DFT results

formula & symmetry & theory & calculated k-mesh bandgap (can be wider than the actual bandgap, values under 0.1 eV given as 0) [eV] \\
\hline
rhombohedral Mn5CoPd10Sn4 & R-3m & DFT (PBE) & 0.00 \\